[DFT-PBE] LiInOTe in Pmm2, #25: electronic DOS in a window of about ±0.4 eV centered on the Fermi energy = 0.193 states/eV per atom
[DFT (LDA)] CoNi3Si2 in Pmc21, #26, germanium dopant on a silicon site (next to 4 Co and 6 Ni), on 1 of 8 sublattice sites: electronic DOS in a window of about ±0.4 eV centered on the Fermi energy = 0.527 states/eV per atom
[rev-vdW-DF2] TaNbW2Se8 in Pmm2, #25: electronic DOS in a window of about ±0.4 eV centered on the Fermi energy = 0.383 states/eV per atom
[DFT-r2SCAN] Chevrel-phase BaMo6S8, neutral sulfur vacancy defect (4-fold site), calculated in a cell of 30 atoms (remark: doubtful: the cells may differ in a second way, such as a distortion that only some of them made, so their differences needn't come from the stated change): electronic DOS in a window of about ±0.4 eV centered on the Fermi energy = 0.396 states/eV per atom
[TPSS] NbZrCN in P4/mmm, #123, neutral nitrogen vacancy defect, calculated in a cell of 32 atoms: electronic DOS in a window of about ±0.4 eV centered on the Fermi energy = 0.370 states/eV per atom
[DFT-PBE] TiW in Cmmm: electronic DOS in a window of about ±0.4 eV centered on the Fermi energy = 1.244 states/eV per atom
[DFT-r2SCAN] TaIrCo2 in P4/mmm: electronic DOS in a window of about ±0.4 eV centered on the Fermi energy = 0.691 states/eV per atom
[AM05] SnPbSi4C5Ge in Pm (remark: doubtful): electronic DOS in a window of about ±0.4 eV centered on the Fermi energy = 0.132 states/eV per atom
[DFT-PBEsol] Co3Ni4Cu3 in P3m1, #156, iron dopant on a cobalt site (next to 6 Co and 6 Ni), 11.1% Fe-doped: electronic DOS in a window of about ±0.4 eV centered on the Fermi energy = 0.930 states/eV per atom, spin polarization near E_F = -44.98 %, total spin moment per cell = 21.05 Bohr magnetons, maximum local spin moment = 2.588 Bohr magnetons
[rSCAN] HfZrN2 in P-6m2: electronic DOS in a window of about ±0.4 eV centered on the Fermi energy = 0.251 states/eV per atom
[rSCAN] PtCuNi in F-43m, #216 (remark: doubtful): electronic DOS in a window of about ±0.4 eV centered on the Fermi energy = 1.001 states/eV per atom, spin polarization near E_F = -63.58 %
[DFT (LDA)] Mo9B5P in Amm2, #38, pair in the middle configuration: electronic DOS in a window of about ±0.4 eV centered on the Fermi energy = 0.601 states/eV per atom